Compound	Symmetry	Method	θ_D^el [K]
Ni₄AgIn	Cmmm	HSE	320.7
Y2OS2	Ibam	SevenNet-0 (machine-learned potential)	319.2